First-principles data

formula, symmetry, case, functional, remark, result
CoIr5, #38, -, r2SCAN + spin-orbit coupling, -, magnetic anisotropy constant 3.08 MJ/m³; magnetic anisotropy energy 1.6 meV per magnetic atom
beta-yttrium tetrahydroborate, -, native Y interstitial, r2SCAN with HSE06 band edges, further charges may be stable, unpaired electrons (charge +1) 2
InIr6La12, #204, -, DFT (r2SCAN), -, quadrupole coupling size (Ir) 564 MHz; highest NQR line (Ir) 285 MHz
CuAu-ordered AsGa2Sb, -, native As interstitial, hybrid DFT (HSE06), -, transition level above valence band (+1/0) 0.04 eV; transition level below conduction band (+1/0) 0.62 eV; transition level above valence band (0/-1) 0.40 eV; transition level below conduction band (0/-1) 0.26 eV
Cu4AuZn8, I4/mmm, 197Au Mössbauer spectrum, DFT (r2SCAN), -, quadrupole splitting (Au) -0.15 mm/s; field gradient Vzz (Au) -1.38 ×10²¹ V/m²; field gradient's asymmetry (Au) 0.00
AlIr2Zr2, #71, 193Ir Mössbauer spectroscopy, DFT (r2SCAN), -, quadrupole splitting (Ir) 4.16 mm/s; field gradient Vzz (Ir) 23.7 ×10²¹ V/m²; field gradient's asymmetry (Ir) 0.95
PdPt9V2, #123, -, r2SCAN + spin-orbit coupling, -, magnetic anisotropy constant 2.90 MJ/m³; magnetic anisotropy energy 1.6 meV per magnetic atom
P21212 Pd7Se4(100) on a Cmcm Ta3N5(110) substrate, -, -, r2SCAN+rVV10, -, interface dipole 0.60 eV
Ba2LaPtO6, Fm-3m, -, hybrid DFT (HSE06), -, sizes of the largest moments within atomic spheres (Pt) 0.47 μB
N2OSrW, #1, "C on the O site, Wyckoff 1a, (x, y, z) = (0.25, 0.75, 0.27), μi fixed by the compound's decomposition products", r2SCAN with HSE06 band edges, -, formation energy with Fermi level at valence band top (charge +3) 0.04 eV
RhRuV2, #38, -, DFT (r2SCAN), -, magnon bandwidth 174 meV; spin wave stiffness 972 meV Å²; exchange stiffness 1.4 pJ/m
CeGeOS2, #11, -, DFT (r2SCAN), -, quadrupole coupling size (O) 0.465 MHz; highest NQR line (O) 0.129 MHz
BiCeSe4Tl2, #10, -, r2SCAN+rVV10, -, mean Bader basin volume (Tl) 31.1 Å³; mean Bader basin volume (Ce) 21.4 Å³; mean Bader basin volume (Bi) 24.2 Å³; mean Bader basin volume (Se) 33.6 Å³
Cs3NpSe9U2, #164, -, r2SCAN+rVV10, -, mean Bader charge (Cs) 0.81 e; mean Bader charge (U) 1.99 e; mean Bader charge (Np) 1.89 e; mean Bader charge (Se) -0.92 e
CrFO4P, #15, -, r2SCAN + spin-orbit coupling, -, "orbital moments (spins along [1 0 0.19], Cr) -0.034 μB"
AgAu2MgZn2, #164, -, DFT (r2SCAN), -, field gradient Vzz (Au) 9.60 ×10²¹ V/m²; field gradient's asymmetry (Au) 0.00; quadrupole coupling size (Au) 127 MHz; highest NQR line (Au) 63.5 MHz